Simulation summary

- MgHfZn2 (P3m1, no. 156): r2SCAN formation energy -0.13 eV/atom
- TlCuSiTe3 (P2221): r2SCAN+rVV10 volume 28.7 Å³/atom
- Ni2FeF7 (P-1): r2SCAN+U density 4.44 g/cm³, energy above competing phases 11 meV/atom
- RbCuMnSe2 (I-4m2): HSE06 theoretical least direct gap 2.63 eV
- MnNbP2O6 (P-6c2, no. 188): r2SCAN+U+rVV10 theoretical least direct gap 1.30 eV
- Gd3Ni2Pb (Pmmn, no. 59): r2SCAN (remark: the magnetic order is undecided) magnetic moment 0.00 μB/atom
- DyZr3N2 (P-1, no. 2): r2SCAN volume 17.1 Å³/atom
- TaMoO4 (I4_1md, no. 109): HSE06 theoretical band gap 1.76 eV
- Fe4Rh (I4/m, no. 87): r2SCAN shear modulus 77 GPa, Young's modulus 204 GPa
- Zr3TaMoTc3C4 (P4mm): r2SCAN shear modulus 156 GPa, Young's modulus 390 GPa
- Ti2NbAl2 (C2/m, no. 12): r2SCAN largest atomic moment 0.80 μB, magnetisation 0.07 T, size of the spin polarisation at Fermi level 2 %, lead of parallel spins over the best other order 6 meV per magnetic atom
- MnVO3 (Cmcm): r2SCAN+U formation energy -2.33 eV/atom
- EuTa2S6 (C2/c): r2SCAN formation energy -1.31 eV/atom
- Na2NiCoO4 (Imma), (001) surface: r2SCAN surface energy 0.74 J/m2
- ThPaZr2Sb2 (I4mm, no. 107): r2SCAN volume 26.4 Å³/atom
- Hf2Mn2CoGa (C2/m, no. 12), double counting: fixed, kelvin: 600: r2SCAN+DMFT at 600 K with a fixed double counting magnetic ions' share of the states at the poorer edge of the gap by DMFT, taken as 0 if there is no gap or a wide band sets it 0.00 %
- Ba2La2NiAs4 (P2_1/c, no. 14): r2SCAN volume 29.4 Å³/atom
- Mn2NbSb (I4/mmm, no. 139): r2SCAN shear modulus 36 GPa, Young's modulus 95 GPa
- Cu2Hg2SiSe5 (P2_1, no. 4): r2SCAN+rVV10 volume 23.4 Å³/atom
- CaTi4O9 (001) (P4/n, no. 85): r2SCAN surface energy 0.41 J/m2
- YMg3AsP2 (P6_3/mmc, no. 194): r2SCAN+rVV10 volume 23.6 Å³/atom
- AlSn2Se5F (P2/m): r2SCAN+rVV10 volume 24.6 Å³/atom
- WNF (P3): r2SCAN density 10.10 g/cm³, energy above competing phases 112 meV/atom, cohesive energy 5.87 eV/atom, states at Fermi level 0.01 per eV per atom
- Y2Ni2O5 (Pna2_1, no. 33): r2SCAN+U magnetic moment 0.00 μB/atom
- spinel MnFe2O4: r2SCAN+U+rVV10 bulk modulus 176 GPa [expt.: bulk modulus = 185 GPa (spinel)]
- S (310) (I4_1/acd, no. 142): r2SCAN+D4 surface energy 0.07 J/m2
- CuSnSbS4 (P4_122, no. 91): r2SCAN+rVV10 magnetic moment 0.00 μB/atom
- ScHg2Sn (110) (I4/mmm, no. 139): r2SCAN+rVV10 work function 4.21 eV
- Y2RhSb (101) (Pnma, no. 62): r2SCAN work function 3.67 eV
- Ti3B2 (Cmmm, no. 65): r2SCAN (remark: the magnetic order is undecided) magnetic moment 0.00 μB/atom
- LuTaOs4Sn2 (P4/mmm, no. 123): r2SCAN bulk modulus 231 GPa
- NaTaN2 (R-3m, no. 166): r2SCAN density 8.10 g/cm³, energy above competing phases -166 meV/atom, cohesive energy 5.77 eV/atom